First-principles data

1. rhombohedral MgSnC2O6 [R-3]: HSE06 lattice parameter a 4.895 angstrom, cell length c 16.68 angstrom
2. monoclinic BiGaO3 (bismuth gallium oxide) [P2_1/c], v_Ga⁰ defect, cell size N_atoms = 40: r²SCAN mean radial displacement of the defect's first coordination shell (positive outward) 0.317 angstrom, largest displacement of a host atom 1.112 angstrom
3. Hf3Zr3O2 [P1]: r²SCAN crystallographic density Dx 9.984 g/cm^3, average nearest-neighbor distance ⟨dNN⟩ 2.245 angstrom, lattice parameter a 5.581 angstrom, lattice constant b 5.608 angstrom, cell length c 6.061 angstrom, average distance from Zr to its 2 nearest neighbors 2.274 angstrom
4. orthorhombic Ti-Cu-Al compound Ti2Cu3Al3 [Pmmm], Hg_Al defect (site 2 of 3), on 1 of 12 sublattice sites: r²SCAN substitutional energy 1.32 eV
5. tetragonal Rb2TeO2F4(101) [I4/m], film thickness 15.3 Å: HSE06 calculated band gap 5.42 eV
6. rhombohedral SiSbSe3 [R-3], nanosheet, 2L: HSE06+D3 valence band maximum below the vacuum level 5.60 eV
7. orthorhombic Al4N3P [Cmc2_1], C_N defect (site 1 of 2), on 1 of 18 sublattice sites: LDA (remark: doubtful: it includes the strain energy of another functional's geometry) substitutional energy 4.59 eV
8. tetragonal Sc-Hf-In compound Sc2HfIn3(101) [P4/mmm], film thickness 12.2 Å: r2SCAN+D3(BJ)-ATM surface energy γ 1.53 J m-2